Calculated properties

compound & case & functional & remark & Arrhenius activation energy for molecular desorption (250 °C) [eV] & 150 °C rate constant for desorption as the intact molecule, as log10(k/s⁻¹) & 250 °C rate constant for desorption as the intact molecule, as log10(k/s⁻¹) \\
\hline
clean Mo(110) surface & Mo(CO)6 adsorbed on a full inhibitor layer of trimethylamine (bound by NMe3 → C3H8N* + ½ H2; 3.3 per nm²), less one molecule per cell,, slab cell with a surface area of 1.54 nm² & transition-state theory on optB88-vdW//r2SCAN+rVV10 & not checked against measurements; with estimated vibrations & 0.89 & 10.0 & 12.0 \\